With r2SCAN+rVV10, we obtain for the band of the twist of SiH2 bonded to two O (mixed with the symmetric Si-O stretch of O bonded to two Si; motion of the slab's own bonds; one mode per cell) at the reacting site after the step O-H* + O-SiH3* → (O)2SiH2* + H2 (earlier: SiH3(NiPr2) binds at O-H and loses NiPr2 as HNiPr2) on amorphous SiO2 with a surface OH density of 4.1 nm⁻² (A_cell = 1.5 nm²) (remark: one small patch, and a learned potential made the glass; the product may have lower forms; less sure, as it couples to atoms that were held) a share of the named motion in the band of 49 %.
With r2SCAN+rVV10, we obtain for the band of the rock of BH2 bonded to Ge and Si (mixed with the twist of BH2 bonded to Ge and Si; one mode per cell) at the reacting site after the step B2H6(g) → BH3* + BH3(g) (at the two atoms of one dimer (bare Si and bare Ge)) on otherwise hydrogen-saturated 2×1 silicon (001) surface (A_cell = 2.4 nm²) (remark: the product may have lower forms) a share of the named motion in the band of 70 %.
With r2SCAN+rVV10, we obtain for the band of the rock of CH3 bonded to N (mixed with the rock of CH3 bonded to C; twist of CH2 bonded to C and N; the highest in wavenumber of 3 such; one mode per cell) at the reacting site after the step Hf(NEtMe)4 → Hf(NEtMe)3* + NEtMe* on bare β-Si3N4(0001) (1.5 nm² cell) (remark: the product may have lower forms) a share of the named motion in the band of 27 %.